| Formula | System | Functional | CN_eff(La) |
|---|---|---|---|
| ZrO2:La (Pca2₁, 6.25% cation-site substitution, 1.56% of O sites vacant for charge balance) | (001) film, equibiaxial strain -1%, one SQS realization, cell contents Zr30La2O63 | r2SCAN+rVV10 | 6.6 |